Computed values

[r²SCAN+rVV10 with HSE06 band edges] ordered Mg0.5Zn0.5Se in P-4m2, V_Mg defect, defect formation energy minimized over growth conditions (remark: further charges may be stable): charge-state +3 formation energy (EF at the VB maximum) = 1.24 eV, charge-state +2 formation energy (EF at the VB maximum) = 1.26 eV, charge-state 0 formation energy (EF at the VB maximum) = 2.49 eV, charge-state -1 formation energy (EF at the VB maximum) = 3.00 eV, charge-state -2 formation energy (EF at the VB maximum) = 4.51 eV
[r²SCAN with HSE06 band edges] kesterite CZGeS in I-4, V_Cu defect, Wyckoff position 2c at (0, 0.5, 0.25), growth conditions giving the defect its lowest formation energy: charge-state 0 formation energy (EF at the VB maximum) = 0.85 eV, charge-state -1 formation energy (EF at the VB maximum) = 0.93 eV
[r²SCAN+rVV10 with HSE06 band edges] C10H16N2O7 in P1, V_H defect, 1a site at x = 0.67, y = 0.71, z = 0.48, in equilibrium with the competing phases the host would decompose into (remark: further charges may be stable): charge-state +1 formation energy (EF at the VB maximum) = 0.60 eV, charge-state 0 formation energy (EF at the VB maximum) = 2.12 eV, charge-state -1 formation energy (EF at the VB maximum) = 3.48 eV
[r²SCAN with HSE06 band edges] Bi6ZnO15P2 in C2, Pb_Bi defect, Wyckoff position 4c at (0.07, 1.01, 0.92), growth conditions giving the defect its lowest formation energy (remark: further charges may be stable): charge-state -1 formation energy (EF at the VB maximum) = 2.25 eV
[r²SCAN with HSE06 band edges] rhombohedral tetraaluminium tricarbide in R-3m, H_i defect, defect formation energy minimized over growth conditions: charge-state +1 formation energy (EF at the VB maximum) = 0.28 eV, charge-state -1 formation energy (EF at the VB maximum) = 3.17 eV
[r²SCAN with HSE06 band edges] ScSr2SbO6 in P2_1/c, La_Sr defect, defect formation energy minimized over growth conditions: charge-state +1 formation energy (EF at the VB maximum) = -3.12 eV, charge-state -1 formation energy (EF at the VB maximum) = 6.47 eV
[r²SCAN with HSE06 band edges] CdCu2GeTeS3 in Cm, V_S defect, lattice site 2a (0.88 0 0.73), growth environment most favourable for its incorporation (remark: further charges may be stable): charge-state 0 formation energy (EF at the VB maximum) = 1.02 eV
[r²SCAN with HSE06 band edges] indium tin oxide (In4Sn3O12) in P1, V_Sn defect, lattice site 1a (0.26 0.08 0.54), growth environment most favourable for its incorporation (remark: further charges may be stable): charge-state +4 formation energy (EF at the VB maximum) = 2.08 eV, charge-state +3 formation energy (EF at the VB maximum) = 2.82 eV, charge-state +2 formation energy (EF at the VB maximum) = 3.71 eV, charge-state +1 formation energy (EF at the VB maximum) = 4.50 eV, charge-state 0 formation energy (EF at the VB maximum) = 6.14 eV, charge-state -1 formation energy (EF at the VB maximum) = 8.33 eV
[r²SCAN with HSE06 band edges] bismuth scandium oxide in R3c, O_i defect, defect formation energy minimized over growth conditions (remark: further charges may be stable): charge-state 0 formation energy (EF at the VB maximum) = 2.19 eV, charge-state -1 formation energy (EF at the VB maximum) = 4.08 eV, charge-state -2 formation energy (EF at the VB maximum) = 5.30 eV
[r²SCAN+rVV10 with HSE06 band edges] zirconium disulphide in P6_3mc, Zr_i defect, defect formation energy minimized over growth conditions (remark: further charges may be stable): charge-state +4 formation energy (EF at the VB maximum) = -6.24 eV
[r²SCAN+rVV10 with HSE06 band edges] SnCd2SiAs4 in I-4, Sb_Sn defect, defect formation energy minimized over growth conditions: charge-state +1 formation energy (EF at the VB maximum) = 0.03 eV, charge-state 0 formation energy (EF at the VB maximum) = 0.94 eV, charge-state -1 formation energy (EF at the VB maximum) = 2.30 eV
[r²SCAN with HSE06 band edges] Ca5Ga6O14 in Cmc21, Ga on Ca's site, site 8b at 0.16 0.4 0.5, in the growth that favours it most: charge-state +1 formation energy (EF at the VB maximum) = -1.93 eV, charge-state -1 formation energy (EF at the VB maximum) = 6.17 eV